Computed values

formula  space group  system  theory  remark  result  measured
CuPt-ordered InGaSb2 (11-20)  R3m, #160  6.7 Å film  PBEsol  -  work function 4.61 eV  -
BeCdSn2P4 (100)  I-4, #82  11.3 Å film  PBE+D3  -  electron affinity 3.85 eV  -
K2Se3 (dipotassium triselenide)  Cmc2_1, #36  (110) slab, 6.0 Å film  HSE06@PBE  -  calculated smallest direct gap 2.297 eV  -
B-ditantalum pentoxide  -  V_O× (site 3 of 3), 28-atom cell  r2SCANh  -  calculated widest gap near the Fermi level 2.417 eV; calculated gap between filled and empty levels 1.340 eV  undoped Ta2O5 (phase not stated): band gap = 3.9 eV
γ-TiAl  P4/mmm  -  LDA  -  density of states within about 0.2 eV of the Fermi level 0.924 states/eV per atom; mean Fermi velocity 3.649 10⁵ m/s  -
MnBi2Te4  R-3m  -  SevenNet-l3i5 (machine-learned potential)  doubtful: it includes the strain energy of another functional's geometry  formation energy -0.18 eV/atom  -
TiSiO4 (titanium orthosilicate)  I4_1md, #109  vanadium at the Ti position, 25% V  PBE  -  lattice constant a 6.212 Å; lattice constant c 5.758 Å; mean distance from the doped site to its 6 nearest neighbours 1.936 Å; change in volume per atom -0.969 %  -
CoCuGe2 (100)  Pmn2_1, #31  7.1 Å film  PET-OMat-S (machine-learned potential)  -  surface energy 1.29 J/m2  -
LaYAl6  P-6m2, #187  -  SevenNet-l3i5 (machine-learned potential)  -  transverse speed of sound in a polycrystal 2.115 km/s; elastic Debye temperature 257.6 K  -
HfNbC2 (11-20)  R-3m, #166  9.7 Å film  PBE  -  mean distance to the nearest neighbour 2.177 Å; distance between the film's outermost nuclei 7.964 Å; shortest distance between two atoms 2.089 Å  -
NbMo (100)  Cmmm, #65  6.5 Å film  PBEsol  -  work function 3.58 eV  -
In5GaAl3Sb3As6  P31m, #157  -  r2SCAN  doubtful: it includes the strain energy of another functional's geometry  energy of mixing from Ga2AlSbAs2 and In2AlSbAs2 in the P3m1 structure -5.064 meV/atom  -
Y3ScIn2N6  Pmmm  neutral In vacancy, 24-atom cell  PBEsol  doubtful: the moment doesn't fit the electron count, so bands are partly filled on this k-mesh  calculated widest gap near the Fermi level 0.981 eV; calculated gap between filled and empty levels 0.000 eV  -
hcp elemental magnesium  P6_3/mmc, #194  -  PBE  doubtful  density of states within about 0.4 eV of the Fermi level 0.367 states/eV per atom  -
SiO2  P21  -  PBEsol  doubtful: it includes the strain energy of another functional's geometry  formation energy -2.88 eV/atom  SiO2 (cristobalite): formation enthalpy = -909.5 kJ/mol (298 K, marked uncertain)
W2MoS6  Cm, #8  -  HSE06@PBE  -  calculated band gap 1.35 eV  -